Relaxed structures from a DFT study of Li on Al's site in GaAl3P4 (P-43m)

They can include metastable forms and reference structures, such as a clean host or a free molecule. Learned potentials proposed many of the starting structures, and made any amorphous part.

A periodic cell (Al35Ga12LiP48, charge -1, atomic moments summing to 0.5 μB), relaxed in r2SCAN with forces of up to 0.12 eV/Å left:
96
Lattice="5.4726 10.9453 5.4726 5.4726 5.4726 -10.9453 -5.4726 10.9453 -5.4726" pbc="T T T"
Al 0.001 13.688 -13.682
Al 2.745 16.406 -13.669
Al 2.728 21.886 -13.641
P 1.361 15.05 -12.308
P 4.103 17.793 -12.313
Al 2.73 13.683 -10.952
Ga -0.043 16.428 -10.954
Al 2.726 19.195 -10.96
Al 2.747 8.254 -10.924
Ga 5.42 10.939 -10.92
Ga 0.002 10.955 -10.949
P 4.107 9.57 -9.591
P 1.367 12.318 -9.572
P -1.377 15.034 -9.561
P 4.104 15.048 -9.581
P 1.371 17.788 -9.592
P 4.116 20.526 -9.571
Al 2.765 10.921 -8.254
Al 2.731 5.468 -8.173
Al 0.01 8.207 -8.212
Li 5.44 8.209 -8.19
Al -2.736 10.948 -8.207
Al 0.001 13.685 -8.207
Al 5.477 13.675 -8.212
Al 2.733 16.424 -8.223
Al 8.212 16.417 -8.202
Al 0.003 19.147 -8.226
Al 5.474 19.16 -8.211
Al 2.739 21.893 -8.216
Al 8.203 21.889 -8.206
P 1.385 9.57 -6.856
P 6.882 9.574 -6.853
P 4.114 12.299 -6.854
P 1.369 20.52 -6.851
P 4.087 6.792 -6.845
P -1.369 12.316 -6.838
P 6.843 15.048 -6.84
P 1.377 15.051 -6.844
P 4.101 17.791 -6.846
P 9.565 17.795 -6.838
P 6.83 20.522 -6.848
P 4.098 23.267 -6.845
Al -2.734 8.207 -5.472
Al 2.761 8.171 -5.505
Ga 0.013 10.938 -5.487
Ga 5.518 10.912 -5.513
Al -2.741 13.71 -5.464
Al 2.751 13.668 -5.489
Al 8.213 13.681 -5.467
Ga 0 16.419 -5.473
Ga 5.481 16.428 -5.468
Ga 10.93 16.422 -5.466
Al 2.74 19.16 -5.476
P -4.029 12.238 -4.167
P 1.366 6.836 -4.108
P -1.353 9.569 -4.115
P 4.115 9.565 -4.131
P 1.378 12.31 -4.113
P 6.843 12.316 -4.104
P 4.104 15.046 -4.111
P 9.57 15.049 -4.099
P -1.364 15.063 -4.095
P 1.379 17.789 -4.106
P 6.852 17.788 -4.102
P 4.106 20.526 -4.104
Al 2.745 10.922 -2.757
Al -0.001 2.735 -2.725
Al 2.727 5.463 -2.734
Al 0.002 8.204 -2.738
Al -0.001 13.673 -2.744
Al 5.463 13.666 -2.741
Al 2.738 16.41 -2.738
Al 0.007 19.158 -2.739
P 1.353 4.115 -1.361
P 4.102 6.842 -1.375
P -1.376 6.853 -1.383
P 1.375 9.572 -1.372
P 4.094 12.3 -1.377
P 1.367 15.046 -1.372
P 6.816 15.025 -1.37
P -1.357 17.81 -1.374
P 4.102 17.786 -1.375
P 1.376 20.519 -1.374
Al 2.731 8.196 0.006
Ga -0.001 10.946 -0.007
Ga 5.474 10.941 -0.002
Al 2.734 13.674 -0.004
Al 8.201 13.681 0.003
Ga -0.003 16.426 -0.003
Ga 5.468 16.41 0.001
P 1.371 6.835 1.372
P 4.103 9.576 1.367
P 1.371 12.311 1.37
P 6.837 12.313 1.373
P 4.096 15.042 1.372
P 1.371 17.791 1.368

A periodic cell (Al35Ga12LiP48, charge +1, atomic moments summing to 1.5 μB), relaxed in r2SCAN:
96
Lattice="5.4726 10.9453 5.4726 5.4726 5.4726 -10.9453 -5.4726 10.9453 -5.4726" pbc="T T T"
Al 0 13.679 -13.678
Al 2.731 16.414 -13.68
P 4.097 12.314 -12.316
P 1.37 15.04 -12.308
P 4.098 17.787 -12.318
P 4.105 23.263 -12.31
Al 2.742 13.686 -10.936
Ga 0 16.417 -10.941
Ga 5.468 16.422 -10.945
Al 2.734 19.149 -10.943
Ga 5.471 21.888 -10.944
P 4.014 9.681 -9.676
P 1.374 12.307 -9.576
P -1.367 15.029 -9.567
P 4.102 15.053 -9.574
P 1.367 17.786 -9.571
P 4.106 20.523 -9.571
P 6.841 23.257 -9.568
Al -0.003 8.209 -8.206
Li 5.458 8.203 -8.208
Al 2.727 10.96 -8.159
Al 0.005 13.678 -8.194
Al 5.472 13.692 -8.207
Al 2.734 16.416 -8.207
Al 5.468 19.147 -8.21
Al 2.735 21.882 -8.206
P 4.046 6.785 -6.778
P 1.365 9.567 -6.829
P 6.889 9.641 -6.784
P -1.369 12.3 -6.842
P 4.108 12.329 -6.83
P 1.368 15.049 -6.838
P 6.841 15.054 -6.84
P 4.098 17.788 -6.842
P 1.365 20.521 -6.841
P 6.834 20.523 -6.848
P 4.105 23.257 -6.842
Al 2.735 8.213 -5.459
Ga -0.003 10.945 -5.462
Ga 5.463 10.953 -5.463
Al -2.733 13.685 -5.472
Al 2.73 13.687 -5.462
Al 8.204 13.684 -5.477
Ga -0.004 16.419 -5.473
Ga 5.467 16.42 -5.474
Al 8.192 19.127 -5.491
Al 2.733 19.156 -5.473
Ga 5.471 21.886 -5.47
Al 2.737 24.617 -5.469
P -4.059 12.262 -4.16
P 1.366 6.827 -4.095
P -1.365 9.563 -4.103
P 4.103 9.581 -4.097
P 1.366 12.313 -4.1
P 6.85 12.323 -4.091
P -1.369 15.047 -4.105
P 9.577 15.044 -4.101
P 4.102 15.052 -4.101
P 1.371 17.783 -4.106
P 6.839 17.783 -4.097
P 4.104 20.519 -4.104
Al 2.746 5.467 -2.738
Al 0.008 8.213 -2.732
Al 5.473 8.208 -2.736
Al 2.731 10.945 -2.732
Al -0.004 13.68 -2.734
Al 5.459 13.68 -2.733
Al 2.732 16.415 -2.732
Al 8.204 16.41 -2.734
Al -0.003 19.149 -2.749
Al 2.733 21.884 -2.739
P 1.375 4.097 -1.374
P 4.101 6.841 -1.373
P 1.367 9.578 -1.364
P 4.096 12.313 -1.366
P 1.363 15.048 -1.369
P 6.835 15.036 -1.361
P 4.103 17.786 -1.371
P 1.369 20.506 -1.374
Ga 0.045 5.496 -0.018
Al 2.74 8.212 -0.004
Ga 5.473 10.946 -0.001
Al 2.731 13.684 -0.001
Ga 5.468 16.419 0
Al 2.735 19.146 0.004
P 1.375 6.854 1.375
P 4.103 9.576 1.366
P 1.367 12.316 1.367
P 6.839 12.311 1.373
P 4.104 15.046 1.366
Al 2.738 5.473 2.724
Al 2.731 10.942 2.728
Al 5.471 13.681 2.732
Al 2.738 16.408 2.735
P 4.104 12.308 4.093
Ga 5.468 10.942 5.469

A periodic cell (Al35Ga12LiP48, charge +3, atomic moments summing to 0.3 μB), relaxed in r2SCAN:
96
Lattice="5.4726 10.9453 5.4726 5.4726 5.4726 -10.9453 -5.4726 10.9453 -5.4726" pbc="T T T"
P 1.357 15.109 -12.376
P 4.086 12.281 -12.277
P 4.09 17.807 -12.321
P 4.065 23.225 -12.303
Al 2.736 13.727 -10.976
Ga 5.501 10.937 -10.906
Ga 0.031 16.446 -10.944
Ga 5.464 16.414 -10.93
Al 2.707 19.116 -10.936
Ga 5.463 21.872 -10.94
P 6.833 12.328 -9.564
P 1.305 12.375 -9.643
P -1.382 15.08 -9.601
P 4.085 15.055 -9.574
P 1.358 17.787 -9.552
P 6.825 17.797 -9.575
P 4.076 20.512 -9.592
P 6.835 23.235 -9.566
P 4.114 9.555 -9.461
Al 2.613 11.065 -8.252
Al 2.724 5.518 -8.233
P 5.496 8.177 -8.241
Al 8.169 10.934 -8.23
Al -0.022 13.718 -8.211
Al 5.457 13.69 -8.209
Al 2.729 16.411 -8.189
Al 8.172 16.41 -8.224
Al 5.456 19.144 -8.202
Al 2.743 21.863 -8.185
Al 8.207 21.869 -8.2
Al 5.489 24.601 -8.208
P 4.124 6.954 -6.863
P 6.722 9.54 -6.863
P -1.355 12.273 -6.856
P 1.389 9.576 -6.831
Li 4.093 9.641 -6.781
P 4.078 12.317 -6.836
P 1.352 15.047 -6.831
P 6.822 15.053 -6.837
P 4.085 17.791 -6.837
P 9.562 17.812 -6.844
P 1.354 20.518 -6.832
P 6.851 20.511 -6.821
P 4.099 23.263 -6.849
Ga 0.026 10.947 -5.454
Al -2.626 13.668 -5.487
Al 8.194 13.686 -5.492
Ga -0.01 16.421 -5.469
Ga 5.441 16.414 -5.478
Al 2.717 19.145 -5.466
Ga 5.442 21.87 -5.491
Ga 5.499 11.061 -5.354
Al 2.713 13.692 -5.449
Al 8.188 19.126 -5.432
Al 2.626 8.161 -5.344
P -1.351 9.549 -4.127
P 4.087 9.581 -4.093
P 1.364 12.319 -4.085
P -1.377 15.034 -4.067
P 4.096 15.05 -4.1
P 9.576 15.05 -4.073
P 1.359 17.773 -4.094
P 6.809 17.786 -4.101
P 4.097 20.512 -4.103
P 1.321 6.768 -4.033
P 6.883 12.358 -4.045
Al -2.639 10.925 -2.751
Al -0.043 19.11 -2.756
Al 2.728 21.889 -2.768
Al 2.741 5.433 -2.68
Al -0.015 8.195 -2.684
Al 5.462 8.202 -2.715
Al 2.725 10.963 -2.711
Al 0.018 13.689 -2.711
Al 5.466 13.722 -2.709
Al 2.73 16.411 -2.729
Al 5.459 19.155 -2.727
P 4.084 6.842 -1.353
P 1.358 9.583 -1.359
P 4.109 12.328 -1.365
P 1.375 15.052 -1.352
P 6.872 15.086 -1.361
P 4.101 17.784 -1.367
P 1.394 20.475 -1.395
P 1.36 4.032 -1.297
Al 2.732 8.224 0.01
Ga 5.465 10.948 -0.001
Al 2.733 13.675 0.009
Al 8.21 13.683 -0.005
Ga 5.445 16.397 -0.001
Al 2.733 19.11 0.02
P 4.098 9.587 1.379
P 6.843 12.318 1.359
P 4.101 15.034 1.381
Al 5.488 13.673 2.723
Ga 5.262 10.701 5.229

A periodic cell (Al17Ga6LiP24, charge +4), relaxed in HSE06 with forces of up to 0.12 eV/Å left:
48
Lattice="-5.4726 -5.4726 5.4726 -5.4726 5.4726 5.4726 -5.4726 0 -10.9453" pbc="T T T"
P -6.767 1.473 -6.933
Al -8.266 -2.661 -5.462
Al -8.212 2.817 -5.538
Ga -5.548 -0.052 -5.409
P -6.904 -1.366 -4.094
P -9.59 1.442 -4.129
P -9.671 -4.002 -4.02
Al -5.5 -2.735 -2.767
P -11.064 -2.621 -2.844
Al -8.272 0.006 -2.786
Al -2.786 0.037 -2.784
Al -5.541 2.74 -2.781
Al -10.99 2.83 -2.781
P -9.679 -1.447 -1.465
Li -9.646 -4.1 -1.373
P -6.919 -4.061 -1.404
P -4.155 -1.322 -1.426
P -12.338 1.443 -1.381
P -6.927 1.386 -1.422
P -9.611 4.168 -1.408
Ga -10.994 0.01 -0.063
Ga -5.515 0.055 -0.079
Al -8.262 2.766 -0.048
Al -8.162 -2.645 0.051
P -9.613 -4.053 1.317
P -12.318 -1.358 1.291
P -6.856 -1.252 1.348
P -1.418 -1.334 1.327
P -9.636 1.39 1.286
P -6.928 4.149 1.319
P -4.173 1.428 1.384
Al -2.715 0.078 2.645
Al -5.52 -2.643 2.667
Al -13.634 -0.041 2.657
Al -8.283 0.052 2.667
Al -5.572 2.833 2.682
P -6.839 -4.045 4.047
P -9.665 -1.29 4.04
P -4.09 -1.317 4.034
P -6.949 1.436 4.05
P -4.196 4.148 4.115
Ga -5.234 0.354 5.126
Al -8.542 -2.956 5.156
Ga -11.054 0.024 5.443
Al -8.271 2.825 5.431
Ga -5.568 -5.396 5.504
P -9.654 1.431 6.753
Al -8.563 0.348 8.458

A periodic cell (Al17Ga6LiP24, charge +3, net moment 1 μB), relaxed in HSE06:
48
Lattice="-5.4726 -5.4726 5.4726 -5.4726 5.4726 5.4726 -5.4726 0 -10.9453" pbc="T T T"
P -9.507 -1.454 -6.864
P -6.762 1.437 -6.923
Al -8.096 -2.802 -5.534
Ga -10.889 -0.101 -5.509
Ga -5.386 -0.009 -5.542
Al -8.249 2.622 -5.412
P -6.784 -1.41 -4.191
P -9.575 1.255 -4.11
P -12.277 4.052 -4.108
P -12.235 -1.476 -4.032
P -10.852 -2.859 -2.845
Al -8.163 -0.09 -2.808
Al -2.69 -0.048 -2.798
Al -10.891 2.681 -2.775
Al -5.421 2.658 -2.759
P -9.63 -1.488 -1.479
P -9.535 4.109 -1.48
P -14.948 -1.433 -1.428
Li -12.234 -1.373 -1.385
P -4.039 -1.403 -1.425
P -12.261 1.28 -1.419
P -6.83 1.292 -1.427
Al -8.185 -2.831 -0.066
Ga -5.443 -0.067 -0.068
Al -8.136 2.732 -0.086
Ga -10.804 0.043 0.041
P -9.53 -4.147 1.325
P -12.241 -1.43 1.282
P -6.834 -1.421 1.281
P -4.084 1.289 1.324
P -9.455 1.375 1.346
P -6.786 4.055 1.333
Al -5.436 -2.749 2.654
Al -13.531 -0.077 2.684
Al -8.147 -0.071 2.705
Al -2.701 -0.018 2.688
Al -5.439 2.647 2.684
Al -10.875 2.725 2.673
P -12.265 1.351 4.009
P -6.788 -4.109 4.052
P -9.512 -1.439 4.077
P -6.786 1.285 4.091
Ga -5.629 5.215 5.213
Ga -10.921 -0.075 5.393
Al -8.163 2.693 5.4
Al -8.179 -2.826 5.474
P -9.586 1.361 6.729
Al -8.26 0.057 8.088

A periodic cell (Al17Ga6LiP24, charge +1, net moment 3 μB), relaxed in HSE06:
48
Lattice="-5.4726 -5.4726 5.4726 -5.4726 5.4726 5.4726 -5.4726 0 -10.9453" pbc="T T T"
P -6.981 1.23 -6.695
Al -8.183 -2.699 -5.5
Ga -5.421 -0.028 -5.436
Al -8.242 2.778 -5.432
P -9.469 -4.203 -4.212
P -6.846 -1.371 -4.085
P -9.588 1.375 -4.09
Li -10.981 -2.83 -2.715
Al -8.2 0.023 -2.745
Al -2.737 -0.006 -2.74
Al -10.949 2.751 -2.734
P -6.832 -4.097 -1.361
P -4.101 -1.366 -1.369
P -12.31 1.377 -1.376
P -6.837 1.381 -1.37
P -9.567 4.096 -1.367
P -9.533 -1.311 -1.327
Al -8.204 -2.746 0.001
Ga -10.955 0.019 0.003
Ga -5.478 -0.002 -0.011
Ga -0.042 -0.013 -0.028
Al -8.202 2.734 0.004
P -9.568 -4.095 1.377
P -12.298 -1.364 1.372
P -6.845 -1.359 1.366
P -9.569 1.378 1.375
P -4.109 1.374 1.358
P -6.841 4.106 1.367
Al -10.934 -2.735 2.744
Al -5.486 -2.738 2.726
Al -8.205 0.005 2.734
Al -2.768 -0.024 2.691
Al -10.937 2.734 2.748
Al -5.478 2.737 2.722
Al -13.654 -0.013 2.774
P -6.851 -4.099 4.092
P -9.57 -1.357 4.099
P -4.12 -1.37 4.1
P -6.845 1.382 4.094
Al -8.213 -2.748 5.462
Ga -10.94 -0.003 5.476
Ga -5.458 0.023 5.46
Al -8.215 2.733 5.467
P -6.894 -1.297 6.784
P -9.583 1.38 6.838
P -6.847 4.096 6.833
Al -8.22 0.026 8.221
P -9.574 -1.37 9.564

A periodic cell (Al17Ga6LiP24, net moment 2 μB), relaxed in HSE06:
48
Lattice="-5.4726 -5.4726 5.4726 -5.4726 5.4726 5.4726 -5.4726 0 -10.9453" pbc="T T T"
P -6.84 -1.361 -9.568
Al -8.184 0.015 -8.177
P -9.559 -1.391 -6.846
P -6.868 1.398 -6.833
Al -8.208 -2.778 -5.466
Ga -10.898 0 -5.501
Ga -5.505 0.017 -5.511
Al -8.213 2.705 -5.479
Ga -10.909 -5.454 -5.437
P -9.56 -4.074 -4.107
P -6.833 -1.388 -4.119
P -4.109 1.34 -4.104
P -9.589 1.367 -4.093
Al -8.169 0.016 -2.786
Li -10.939 -2.728 -2.749
Al -5.482 -2.735 -2.725
Al -2.737 -0.019 -2.736
Al -10.947 2.743 -2.737
P -4.099 -1.385 -1.362
P -12.303 1.366 -1.384
P -6.833 1.37 -1.371
P -9.578 4.11 -1.38
P -9.435 -1.243 -1.23
Al -8.179 -2.794 0.032
Ga -10.994 0.008 0.032
Ga -5.472 -0.013 0
Al -8.222 2.738 -0.018
P -12.33 -1.39 1.377
P -6.839 -1.375 1.38
P -4.108 1.345 1.378
P -9.575 1.374 1.379
P -6.848 4.087 1.362
Al -10.939 -2.745 2.717
Al -13.71 0.016 2.699
Al -8.211 -0.006 2.736
Al -5.469 2.733 2.726
Al -5.482 -2.741 2.758
P -6.839 -4.131 4.104
P -9.582 -1.377 4.092
P -12.315 1.346 4.094
P -6.847 1.37 4.101
P -4.118 4.082 4.115
Al -8.242 -2.793 5.442
Ga -10.949 -0.012 5.471
Al -8.2 2.738 5.493
P -6.987 -1.251 6.714
P -9.592 1.373 6.845
Al -8.255 0.017 8.254

A periodic cell (Al17Ga6LiP24, charge -1, net moment 1 μB), relaxed in HSE06 with forces of up to 0.13 eV/Å left:
48
Lattice="-5.4726 -5.4726 5.4726 -5.4726 5.4726 5.4726 -5.4726 0 -10.9453" pbc="T T T"
Ga -5.474 0.004 -10.937
P -6.853 -1.356 -9.56
Al -8.205 0.017 -8.153
P -6.852 1.362 -6.827
Al -8.183 -2.731 -5.495
Ga -5.528 0.01 -5.482
Al -8.213 2.676 -5.488
P -9.468 -4.153 -4.159
P -6.834 -1.393 -4.083
P -9.601 1.357 -4.097
P -4.104 1.354 -4.112
Li -10.985 -2.754 -2.753
Al -8.207 -0.002 -2.742
Al -2.74 0 -2.736
Al -10.944 2.736 -2.741
P -15.034 -1.374 -1.378
P -9.493 -1.37 -1.352
P -4.102 -1.375 -1.365
P -12.312 1.352 -1.399
P -6.835 1.377 -1.379
P -9.589 4.11 -1.363
Al -8.196 -2.741 0.012
Ga -10.943 -0.043 -0.045
Ga -5.47 0.009 0.006
Al -8.218 2.734 -0.014
P -12.319 -1.395 1.345
P -6.831 -1.371 1.384
P -9.584 1.359 1.355
P -4.087 1.369 1.37
P -6.85 4.102 1.36
Al -10.94 -2.739 2.716
Al -13.661 -0.024 2.742
Al -8.207 0.009 2.731
Al -10.945 2.721 2.745
Al -5.465 2.744 2.722
Al -5.478 -2.75 2.754
P -6.861 -4.105 4.116
P -9.584 -1.369 4.075
P -4.126 -1.382 4.108
P -12.309 1.356 4.113
P -6.842 1.391 4.081
Al -8.208 -2.691 5.482
Ga -10.934 -0.007 5.47
Ga -5.522 -0.018 5.482
Al -8.2 2.738 5.479
P -6.851 -1.375 6.818
P -9.585 1.38 6.842
Al -8.193 -0.026 8.154

A periodic cell (Al17Ga6LiP24, charge -2), relaxed in HSE06:
48
Lattice="-5.4726 -5.4726 5.4726 -5.4726 5.4726 5.4726 -5.4726 0 -10.9453" pbc="T T T"
P -6.84 -1.356 -9.573
Al -8.197 -0.001 -8.15
P -9.584 -1.391 -6.819
P -6.849 1.352 -6.84
Ga -5.541 -0.003 -5.484
Al -8.196 2.675 -5.495
Al -8.225 -2.799 -5.449
P -9.574 -4.118 -4.102
P -6.865 -1.391 -4.076
P -9.587 1.363 -4.092
P -4.1 1.355 -4.124
Li -10.949 -2.733 -2.737
Al -5.496 -2.735 -2.714
Al -8.233 -0.012 -2.692
Al -2.739 0.011 -2.736
Al -10.946 2.732 -2.736
P -6.873 -4.108 -1.364
P -9.567 -1.36 -1.362
P -4.105 -1.366 -1.36
P -12.306 1.364 -1.382
P -6.824 1.391 -1.376
P -9.578 4.116 -1.371
Al -8.235 -2.686 -0.014
Ga -16.351 -0.002 0.01
Ga -10.907 -0.017 -0.023
Ga -5.474 0.014 0.013
Al -8.22 2.741 -0.01
P -12.308 -1.39 1.346
P -6.835 -1.37 1.392
P -9.585 1.396 1.39
P -4.074 1.365 1.364
P -6.845 4.108 1.361
Al -10.937 -2.734 2.704
Al -13.696 0 2.676
Al -8.209 0.019 2.736
Al -5.454 2.737 2.713
Al -5.484 -2.736 2.77
P -6.849 -4.119 4.123
P -9.584 -1.369 4.081
P -6.837 1.398 4.085
P -4.085 4.08 4.075
Al -8.185 -2.686 5.486
Ga -10.948 0.013 5.459
Ga -5.513 -0.017 5.492
Al -8.202 2.743 5.485
P -6.853 -1.358 6.833
P -9.596 1.389 6.849
Al -8.188 -0.013 8.166

A periodic cell (Al17Ga6LiP24, charge -1, net moment 1 μB), relaxed in HSE06:
48
Lattice="-5.4726 -5.4726 5.4726 -5.4726 5.4726 5.4726 -5.4726 0 -10.9453" pbc="T T T"
Al -8.213 0.016 -8.159
P -6.851 1.339 -6.835
Al -8.183 -2.703 -5.491
Ga -5.528 0.013 -5.471
Al -8.199 2.679 -5.492
P -9.455 -4.238 -4.232
P -6.846 -1.373 -4.067
P -9.586 1.369 -4.092
P -4.111 1.371 -4.11
Li -10.994 -2.7 -2.691
Al -5.482 -2.742 -2.72
Al -8.225 0.002 -2.697
Al -2.756 0.007 -2.738
Al -10.946 2.732 -2.736
P -9.532 -1.369 -1.361
P -4.115 -1.363 -1.358
P -12.311 1.358 -1.374
P -6.832 1.393 -1.369
P -9.594 4.106 -1.352
P -6.852 -4.098 -1.345
Al -8.221 -2.695 0.009
Ga -10.904 -0.028 -0.031
Ga -5.481 0.016 0.015
Al -8.215 2.74 0.003
P -12.315 -1.379 1.344
P -6.836 -1.364 1.397
P -1.389 -1.367 1.386
P -9.584 1.38 1.378
P -4.094 1.376 1.372
P -6.849 4.115 1.369
Al -10.945 -2.727 2.725
Al -8.21 0.019 2.743
Al -5.473 2.743 2.724
Al -5.48 -2.74 2.756
Al -13.658 -0.035 2.771
P -6.869 -4.103 4.107
P -9.588 -1.36 4.088
P -4.127 -1.372 4.114
P -6.842 1.397 4.096
Ga -5.514 5.439 5.444
Al -8.209 -2.69 5.485
Ga -10.944 0.004 5.474
Ga -5.513 -0.001 5.494
Al -8.217 2.739 5.479
P -6.847 -1.367 6.811
P -9.589 1.378 6.852
Al -8.183 -0.021 8.165
P -9.56 -1.379 9.562

A periodic cell (Al17Ga6LiP24), relaxed in HSE06:
48
Lattice="-5.4726 -5.4726 5.4726 -5.4726 5.4726 5.4726 -5.4726 0 -10.9453" pbc="T T T"
P -6.836 -1.336 -9.565
P -9.562 -1.36 -6.839
P -6.949 1.372 -6.73
Al -8.147 -2.726 -5.519
Ga -5.465 0.038 -5.47
Al -8.271 2.762 -5.428
P -9.474 -4.097 -4.204
P -6.831 -1.367 -4.102
P -9.611 1.339 -4.073
Li -10.949 -2.828 -2.747
Al -8.227 -0.038 -2.725
Al -2.738 -0.009 -2.733
Al -5.495 2.728 -2.745
Al -10.945 2.761 -2.737
P -6.827 -4.091 -1.351
P -4.101 -1.376 -1.361
P -12.281 1.339 -1.406
P -6.861 1.361 -1.377
P -9.579 4.135 -1.382
P -9.518 -1.409 -1.307
Al -8.175 -2.736 0.041
Ga -10.93 -0.042 -0.02
Ga -5.481 0 -0.003
Al -8.218 2.747 -0.017
P -9.567 -4.099 1.387
P -12.327 -1.36 1.374
P -6.82 -1.366 1.396
P -9.569 1.368 1.361
P -4.121 1.382 1.356
P -6.85 4.1 1.364
Al -5.453 -2.737 2.747
Al -13.674 0.047 2.741
Al -8.212 -0.003 2.736
Al -2.741 0.045 2.73
Al -10.935 2.735 2.738
Al -5.489 2.735 2.737
P -6.853 -4.093 4.087
P -9.602 -1.37 4.077
P -6.853 1.366 4.112
P -4.119 4.109 4.096
Al -8.246 -2.734 5.436
Ga -5.478 -5.428 5.468
Ga -10.939 0 5.476
Ga -5.493 -0.045 5.491
Al -8.201 2.747 5.49
P -6.907 -1.408 6.784
P -9.565 1.368 6.849
Al -8.197 -0.032 8.187

A periodic cell (Al17Ga6LiP24), relaxed in HSE06 with forces of up to 0.11 eV/Å left:
48
Lattice="-5.4726 -5.4726 5.4726 -5.4726 5.4726 5.4726 -5.4726 0 -10.9453" pbc="T T T"
P -7.005 1.236 -6.67
Al -8.156 -2.696 -5.518
Ga -5.413 -0.003 -5.433
Al -8.269 2.779 -5.417
P -9.432 -4.207 -4.237
P -6.832 -1.363 -4.089
P -9.602 1.35 -4.078
Li -10.976 -2.801 -2.749
Al -8.23 -0.023 -2.702
Al -2.731 0.007 -2.739
Al -10.948 2.748 -2.735
Al -5.477 2.733 -2.747
P -6.822 -4.081 -1.356
P -9.557 -1.429 -1.386
P -4.1 -1.357 -1.372
P -12.296 1.355 -1.39
P -6.845 1.376 -1.379
P -9.567 4.114 -1.374
Ga -10.892 -0.031 -0.054
Al -8.189 -2.689 -0.004
Ga -5.481 0.01 -0.004
Ga -0.056 0.007 -0.029
Al -8.197 2.743 -0.003
P -9.545 -4.078 1.372
P -12.295 -1.358 1.353
P -6.828 -1.355 1.39
P -1.382 -1.356 1.376
P -9.567 1.373 1.351
P -4.117 1.396 1.353
P -6.836 4.114 1.365
Al -5.474 -2.734 2.744
Al -8.211 0.014 2.735
Al -2.794 -0.004 2.705
Al -10.923 2.731 2.732
Al -5.49 2.737 2.741
Al -13.629 -0.001 2.768
P -6.87 -4.076 4.102
P -9.595 -1.36 4.075
P -4.128 -1.359 4.124
P -6.852 1.38 4.112
Al -8.225 -2.679 5.471
Ga -10.93 0.011 5.472
Ga -5.536 -0.024 5.516
Al -8.22 2.743 5.474
P -6.864 -1.412 6.852
P -9.576 1.382 6.853
Al -8.19 -0.015 8.17
P -9.583 -1.357 9.567

A periodic cell (Al17Ga6LiP24, charge +4), relaxed in DD-RSH-CAM with forces of up to 0.15 eV/Å left:
48
Lattice="-5.4726 -5.4726 5.4726 -5.4726 5.4726 5.4726 -5.4726 0 -10.9453" pbc="T T T"
P -6.761 1.481 -6.941
Al -8.27 -2.662 -5.459
Al -8.211 2.813 -5.538
Ga -5.552 -0.052 -5.409
P -6.909 -1.371 -4.088
P -9.589 1.443 -4.125
P -9.673 -4.005 -4.019
P -11.06 -2.614 -2.852
Al -5.5 -2.735 -2.765
Al -8.277 0.003 -2.785
Al -2.787 0.038 -2.785
Al -5.542 2.737 -2.781
Al -10.99 2.831 -2.78
P -9.681 -1.45 -1.462
Li -9.645 -4.097 -1.377
P -6.922 -4.058 -1.406
P -4.153 -1.323 -1.428
P -12.339 1.448 -1.38
P -6.932 1.386 -1.425
P -9.609 4.169 -1.411
Ga -10.994 0.012 -0.06
Ga -5.511 0.059 -0.076
Ga -0.093 0.072 0.027
Al -8.263 2.767 -0.05
Al -8.162 -2.644 0.05
P -9.612 -4.051 1.315
P -12.321 -1.362 1.294
P -1.42 -1.337 1.329
P -9.633 1.394 1.29
P -6.932 4.145 1.322
P -6.857 -1.252 1.35
P -4.165 1.436 1.389
Al -2.712 0.078 2.647
Al -5.519 -2.642 2.667
Al -13.635 -0.04 2.656
Al -8.283 0.052 2.667
Al -5.575 2.83 2.683
P -6.838 -4.044 4.043
P -9.665 -1.292 4.036
P -4.087 -1.319 4.034
P -6.955 1.436 4.05
P -4.187 4.142 4.106
Ga -5.245 0.343 5.138
Al -8.536 -2.951 5.157
Ga -11.055 0.023 5.443
Al -8.271 2.825 5.432
P -9.653 1.434 6.753
Al -8.558 0.347 8.454

A periodic cell (Al17Ga6LiP24, charge +3, net moment 1 μB), relaxed in DD-RSH-CAM with forces of up to 0.12 eV/Å left:
48
Lattice="-5.4726 -5.4726 5.4726 -5.4726 5.4726 5.4726 -5.4726 0 -10.9453" pbc="T T T"
P -9.504 -1.452 -6.872
P -6.761 1.439 -6.921
Al -8.099 -2.802 -5.541
Ga -10.889 -0.099 -5.511
Ga -5.39 -0.013 -5.539
Al -8.249 2.621 -5.412
P -6.793 -1.418 -4.186
P -9.574 1.258 -4.107
P -12.276 4.051 -4.103
P -12.234 -1.475 -4.03
P -10.855 -2.867 -2.853
Al -8.168 -0.092 -2.807
Al -2.686 -0.045 -2.795
Al -10.893 2.68 -2.775
Al -5.42 2.659 -2.758
P -9.636 -1.496 -1.488
P -9.535 4.104 -1.48
P -14.944 -1.432 -1.427
Li -12.237 -1.377 -1.389
P -4.035 -1.405 -1.427
P -12.264 1.278 -1.422
P -6.833 1.293 -1.431
Al -8.19 -2.831 -0.067
Ga -5.443 -0.067 -0.068
Al -8.135 2.732 -0.085
Ga -10.8 0.043 0.04
P -9.529 -4.147 1.329
P -12.242 -1.433 1.281
P -6.838 -1.424 1.281
P -4.081 1.292 1.327
P -6.788 4.053 1.337
P -9.45 1.378 1.351
Al -5.437 -2.749 2.653
Al -13.536 -0.082 2.682
Al -8.147 -0.071 2.706
Al -2.696 -0.014 2.688
Al -5.436 2.65 2.686
Al -10.874 2.725 2.674
P -12.274 1.355 4.002
P -6.786 -4.105 4.053
P -9.508 -1.443 4.078
P -6.789 1.29 4.087
Ga -5.612 5.231 5.23
Ga -10.924 -0.074 5.39
Al -8.16 2.695 5.402
Al -8.175 -2.827 5.478
P -9.585 1.364 6.728
Al -8.261 0.056 8.086
